Calculated properties

Q: What does r²SCAN give for an In atom (bonded to 4 O and 1 H; to 5 O without the defect; 1.89 Å from the defect) at an O vacancy holding one H (charge -1; as H on metal; the missing O was bonded to 3 In and 1 Ga; nearest metals In at 1.9 Å, In at 2.0 Å, Ga at 2.1 Å, In at 2.7 Å and Ga at 3.7 Å) in amorphous In-Ga oxide (In:Ga = 3:1) (remark: such values missed their lab check, which had only other elements; a learned potential made the glass; it may ionize in a larger cell; metals trap two of the electrons, and in HSE06 such forms are almost never as stable as charge +1)?
A: The ¹¹⁵In NMR quadrupolar coupling parameter C_Q is 231 MHz and the EFG asymmetry parameter η is 0.33.

Q: What does LAK on r²SCAN geometries give for an In atom (bonded to 5 O; to 6 O without the defect; 2.17 Å from the defect) at an O vacancy holding one H (charge +1; as H on metal; the missing O was bonded to 3 In; nearest metals In at 2.1 Å, In at 2.2 Å, In at 2.3 Å, In at 3.1 Å and In at 3.2 Å) in am-In2O3 (remark: such values missed their lab check, which had only other elements; a learned potential made the glass)?
A: The ¹¹⁵In NMR quadrupolar coupling parameter C_Q is -237 MHz.

Q: What does r²SCAN give for an In atom (bonded to 5 O; 3.91 Å from the defect) at interstitial H (charge -1; as H on metal; nearest metals In at 1.8 Å, In at 2.0 Å, Ga at 2.4 Å, Ga at 3.3 Å and Ga at 3.6 Å) in In-Ga-O in the amorphous phase (In:Ga at. ratio 2:1) (remark: such values missed their lab check, which had only other elements; a learned potential made the glass; usually not the lowest form at this charge; the sign means little, as η is near 1)?
A: The ¹¹⁵In NMR quadrupolar coupling parameter C_Q is 267 MHz and the EFG asymmetry parameter η is 0.99.

Q: What does HSE06 on r²SCAN geometries give for an In atom (bonded to 6 O; 3.89 Å from the defect) at an O vacancy holding two H (charge 0; as two H on metals; the missing O was bonded to 2 Ga and 1 Zn; nearest metals Zn at 1.7 Å, Ga at 1.9 Å, Ga at 2.1 Å, Ga at 3.1 Å and Zn at 3.3 Å) in non-crystalline In–Ga–Zn oxide with [In]:[Ga]:[Zn] = 1:2:1 (remark: such values missed their lab check, which had only other elements; a learned potential made the glass; the sign means little, as η is near 1)?
A: The ¹¹⁵In NMR quadrupolar coupling parameter C_Q is 208 MHz.

Q: What does r²SCAN with semicore states give for an In atom (bonded to 6 O at 2.06 to 2.31 Å) in non-crystalline In–Ga–Zn oxide with [In]:[Ga]:[Zn] = 3:1:1 (defect-free, melt-quenched sample 7) (remark: such values missed their lab check, which had only other elements; a learned potential made the glass)?
A: The ¹¹⁵In NMR quadrupolar coupling parameter C_Q is -151 MHz.

Task: estimate the HSE06 on r²SCAN geometries result for an In atom (bonded to 6 O; 2.97 Å from the defect) at interstitial H (charge -1; as a hydroxyl; nearest metals Zn at 2.4 Å, In at 2.6 Å, In at 2.9 Å, In at 3.0 Å and In at 3.0 Å) in In-Zn-O in the amorphous phase (In:Zn at. ratio 5:1) (remark: such values missed their lab check, which had only other elements; a learned potential made the glass; the structure isn't a minimum in HSE06; it may ionize in a larger cell; metals trap two of the electrons, and in HSE06 such forms are almost never as stable as charge +1; includes a lasting rearrangement of the glass).
Answer: ¹¹⁵In NMR quadrupolar coupling parameter C_Q 210 MHz

Q: What does LAK on r²SCAN geometries give for an In atom (bonded to 6 O; 3.99 Å from the defect) at an O vacancy holding one H (charge +1; as H on metal; the missing O was bonded to 2 In and 2 Ga; nearest metals Ga at 1.9 Å, Ga at 2.2 Å, In at 2.4 Å, In at 2.4 Å and Zn at 3.5 Å) in non-crystalline In–Ga–Zn oxide with [In]:[Ga]:[Zn] = 2:3:1 (remark: such values missed their lab check, which had only other elements; a learned potential made the glass; the sign means little, as η is near 1)?
A: The ¹¹⁵In NMR quadrupolar coupling parameter C_Q is 127 MHz.

Task: estimate the HSE06 on r²SCAN geometries result for an In atom (bonded to 5 O; 3.52 Å from the defect) at interstitial H (charge -1; as H on metal; nearest metals Ga at 1.5 Å, Ga at 2.7 Å, Ga at 2.9 Å, In at 3.2 Å and Ga at 3.3 Å) in In-Ga-O in the amorphous phase (In:Ga at. ratio 1:5) (remark: such values missed their lab check, which had only other elements; a learned potential made the glass; usually not the lowest form at this charge; includes a lasting rearrangement of the glass).
Answer: ¹¹⁵In NMR quadrupolar coupling parameter C_Q -251 MHz

Q: What does LAK on r²SCAN geometries give for an In atom (bonded to 5 O at 2.10 to 2.26 Å) in amorphous In-Ga-Zn oxide (In:Ga:Zn = 4:1:1) (defect-free, quenched sample 5) (remark: such values missed their lab check, which had only other elements; a learned potential made the glass)?
A: The ¹¹⁵In NMR quadrupolar coupling parameter C_Q is 250 MHz.

Task: estimate the HSE06 on r²SCAN geometries result for an In atom (bonded to 6 O; 2.78 Å from the defect) at interstitial H (charge -1; as a hydroxyl; nearest metals Zn at 2.5 Å, Zn at 2.7 Å, In at 2.8 Å, Zn at 2.8 Å and In at 3.1 Å) in In-Zn-O in the amorphous phase (In:Zn at. ratio 1:2) (remark: such values missed their lab check, which had only other elements; a learned potential made the glass; it may ionize in a larger cell; metals trap two of the electrons, and in HSE06 such forms are almost never as stable as charge +1; includes a lasting rearrangement of the glass).
Answer: ¹¹⁵In NMR quadrupolar coupling parameter C_Q -76 MHz

Q: What does LAK on r²SCAN geometries give for an In atom (bonded to 5 O; 3.54 Å from the defect) at an O vacancy holding one H (charge -1; as H on metal; the missing O was bonded to 1 In and 2 Ga; nearest metals Ga at 1.7 Å, In at 2.0 Å, Ga at 3.0 Å, Ga at 3.5 Å and Ga at 3.5 Å) in In-Ga-O in the amorphous phase (In:Ga at. ratio 1:1) (remark: such values missed their lab check, which had only other elements; a learned potential made the glass; it may ionize in a larger cell; metals trap two of the electrons, and in HSE06 such forms are almost never as stable as charge +1; includes a lasting rearrangement of the glass)?
A: The ¹¹⁵In NMR quadrupolar coupling parameter C_Q is -204 MHz.

Q: What does r²SCAN give for an In atom (bonded to 5 O; 2.89 Å from the defect) (the lower in coupling of 2 such) at interstitial H (charge -1; as H on metal; nearest metals In at 1.8 Å, Ga at 2.3 Å, In at 2.9 Å, In at 2.9 Å and In at 3.7 Å) in amorphous In-Ga-Zn oxide (In:Ga:Zn = 10:1:1) (remark: such values missed their lab check, which had only other elements; a learned potential made the glass; usually not the lowest form at this charge)?
A: The ¹¹⁵In NMR quadrupolar coupling parameter C_Q is -224 MHz and the EFG asymmetry parameter η is 0.66.

Q: What does HSE06 on r²SCAN geometries give for an In atom (bonded to 5 O; 3.56 Å from the defect) at an O vacancy holding two H (charge +2; as one H on metal and a hydroxyl; the missing O was bonded to 3 In and 1 Zn; nearest metals In at 2.1 Å, In at 2.1 Å, In at 2.6 Å, Zn at 2.9 Å and In at 3.2 Å) in In-Zn-O in the amorphous phase (In:Zn at. ratio 2:1) (remark: such values missed their lab check, which had only other elements; a learned potential made the glass)?
A: The ¹¹⁵In NMR quadrupolar coupling parameter C_Q is 270 MHz.

Task: estimate the HSE06 on r²SCAN geometries result for an In atom (bonded to 5 O; 3.59 Å from the defect) at interstitial H (charge -1; as a hydroxyl; nearest metals In at 2.6 Å, In at 2.7 Å, In at 3.2 Å, In at 3.2 Å and In at 3.4 Å) in In-Zn-O in the amorphous phase (In:Zn at. ratio 1:1) (remark: such values missed their lab check, which had only other elements; a learned potential made the glass; it may ionize in a larger cell; metals trap two of the electrons, and in HSE06 such forms are almost never as stable as charge +1).
Answer: ¹¹⁵In NMR quadrupolar coupling parameter C_Q -308 MHz

Q: What does LAK on r²SCAN geometries give for an In atom (bonded to 5 O; 3.01 Å from the defect) at an O vacancy holding one H (charge -1; as H on metal; the missing O was bonded to 1 Ga and 2 Zn; nearest metals Zn at 1.6 Å, Ga at 1.7 Å, Zn at 2.1 Å, Zn at 3.2 Å and Ga at 3.3 Å) in non-crystalline In–Ga–Zn oxide with [In]:[Ga]:[Zn] = 1:1:2 (remark: such values missed their lab check, which had only other elements; a learned potential made the glass; it may ionize in a larger cell; metals trap two of the electrons, and in HSE06 such forms are almost never as stable as charge +1)?
A: The ¹¹⁵In NMR quadrupolar coupling parameter C_Q is -105 MHz.

Q: What does r²SCAN with semicore states give for an In atom (bonded to 4 O at 2.04 to 2.08 Å) in In-Zn-O in the amorphous phase (In:Zn at. ratio 1:3) (defect-free, melt-quenched sample 7) (remark: such values missed their lab check, which had only other elements; a learned potential made the glass)?
A: The ¹¹⁵In NMR quadrupolar coupling parameter C_Q is -204 MHz.